First-principles data

RPBE run on V_O defect in the interface region of a-SiO₂ on a-InGaZnO₄, interface model 2, 1.8 Å into the amorphous SiO2 from interface 1, total charge 0, reaction: Si-Si + HCl → Si-Cl + H-Si (remark: one path at one site in one model; may include a change elsewhere in the stack; not checked against measurements) finished: energy barrier from the initial state to the transition state = 0.45 eV, reverse barrier = 2.93 eV, reaction energy (negative = exothermic) = -2.48 eV
HSE06 run on a Si dangling bond (backed by three C) near the interface of SiO2 on the polar faces of 4H-SiC, 0.8 Å into the 4H-SiC from interface 1, the Si face, (0001), of 4H-SiC against SiO2, total charge 0, reaction: Si-H + NH3 → Si-NH2 + H2 (remark: one path at one site in one model; the bonds that change differ from those named; more than one step, with one saddle converged; not checked against measurements) finished: energy barrier from the initial state to the transition state = 1.83 eV, reverse barrier = 1.65 eV
RPBE run on SiO₂ on strained Si₀.₇₅Ge₀.₂₅(001), lattice-matched in-plane to Si, Si dangling bond (backed by two Si and one Ge, a centre of the Pb family) near the interface, 0.9 Å into the Si0.75Ge0.25 from interface 1, total charge 0, reaction: Si-H → bare Si + H on a nearby anion (remark: one path at one site in one model; the same calculation in HSE06 missed its lab check) finished: energy barrier from the initial state to the transition state = 1.77 eV, reverse barrier = 0.03 eV, reaction energy (negative = exothermic) = 1.74 eV
r2SCAN run on three-coordinated Si dangling-bond site (all three neighbours O) near the interface of SiO₂ on a Si(001) substrate, interface model 4, 3.3 Å into the amorphous SiO2 from interface 1, total charge 0, reaction: Si• + H2 → Si-H + H (remark: one path at one site in one model; the same calculation in HSE06 missed its lab check) finished: energy barrier from the initial state to the transition state = 0.51 eV
r2SCAN+rVV10 run on Si dangling-bond defect of the N_2O≡Si type near the interface of Si₄O₅N₂ on Si(001), 4.1 Å into the amorphous Si4O5N2 from interface 1, total charge 0, reaction: Si-Cl + H2O → Si-OH + HCl (remark: one path at one site in one model; an end point may not be fully relaxed; the path dips below its start; not checked against measurements) finished: energy barrier from the initial state to the transition state = 0.72 eV, reaction energy (negative = exothermic) = -0.07 eV